Calculations on Ta substituting for Os in Rb2OsF2Br4 (C2/m) (1 in 4) with HSE06 (remark: doubtful: it includes the strain energy of another functional's geometry) yield a substitutional energy of -4.96 eV.

With r²SCAN+SOC, we obtain for a Va_V⁰ center (site 1 of 2) in V₃Sn (P4/mmm) (supercell size: 32 atoms, chemical potential limit: V-rich) (remark: doubtful: it includes the strain energy of another functional's geometry) a formation enthalpy of 2.26 eV.

With PBEsol, we obtain for the (0001) surface of SmOF (R-3m) (6.4 Å film) a surface formation energy of 1.03 J/m².

Calculations on Zn substituting for In in Mg4Pt2InAl (P-6m2) (1 in 4) with vdW-DF (remark: doubtful) yield a density of states within about 0.4 eV of the Fermi energy of 0.317 states/eV per atom.

With LDA, we obtain for the (100) surface of Au8In (C2/m) (8.6 Å film) an E_vac − E_F of 5.09 eV.

Calculations on a neutral As vacancy (site 1 of 2) in Y8SiAs4S3 (R-3m) (32-atom cell) with HSE06 yield a density of states within about 0.4 eV of the Fermi energy of 0.255 states/eV per atom.

Calculations on a Pt_Rh center in a sheet of RhAlCl₆ (substituted fraction x = 1/4) with PBEsol yield a valence band maximum below the vacuum level of 5.83 eV.

With mBEEF, we obtain for a Ru_Pt⁰ center in RuCo₂PtAl₄ (R-3m) (32-atom simulation cell, with respect to the elemental phases) (remark: doubtful: it includes the strain energy of another functional's geometry) a formation enthalpy of 0.16 eV.